Simulation summary

According to r²SCAN, ZrNbSe4 (space group P2/m) (remark: doubtful: it includes the strain energy of another functional's geometry) has an enthalpy of formation of -1.23 eV per atom.
According to PBEsol, the (010) SnGeTe2 surface (space group Cm, no. 8) (10.7 Å thick film) has a surface energy of 0.37 J m-2.
At the PET-OMat-S (machine-learned potential) level, a neutral Fe-on-Ni antisite (next to 2 Fe, 2 Ga and 8 Ni) in FeNi6Ga (space group P4/mmm) (32-atom cell, from the pure elements) shows an E_form of 0.28 eV.
According to PET-MAD-S 1.6 (machine-learned potential), a zinc dopant on an aluminum site (Zn_Al) (9-fold site) in LaIrAl6 (space group P4/mmm, no. 123) (1 out of 24) has a substitution energy of 0.61 eV.